Computed values

With optB88-vdW//rev-vdW-DF2, we obtain for the dissociation of adsorbed Co(CH<sub>2</sub>CHCH<sub>2</sub>) into adsorbed Co(CH<sub>2</sub>CHCH) and H on the Al/Co-terminated CoAl(110) surface (remark: this method puts whole depositions too far uphill; the program warned about an electronic state) a Δ<sub>r</sub>E for separately adsorbed species of 0.12 eV.